We ran r2SCAN meta-GGA on Zr₂ZnSi(010) (Amm2) (5.7 Å film) and found that its DOS within ~0.2 eV of E_F is 0.942 states/eV per atom.